Calculated properties

At the r2SCAN on HSE06 geometries level, Cu on B's site in cubic BN (charge -1, spin 1/2, about Cs symmetry, nucleus: B with 4 N at 1.51 to 1.59 Å, 2.57 Å from the atom with the most spin, mean of 2 alike) (remark: in a test radical the isotropic part was over 25% off the all-electron value) shows a ¹¹B isotropic HFCC of -3.70 MHz and an A_dip(¹¹B) (A∥ = A_iso + 2A_dip) of 0.97 MHz.